Simulation summary

Fe4Ni (Fmmm, #69), -0.5% biaxial strain in the (001) plane; PET-OMat-S (machine-learned potential); E_strain: 0.525 meV/atom; mean biaxial stress (tension positive): -1.477 GPa
ordered Si0.5Ge0.5 (P3m1, #156), +2% biaxial strain in the (0001) plane; MACE-MPA-0 (machine-learned potential); E_strain: 9.240 meV/atom; mean biaxial stress (tension positive): 3.261 GPa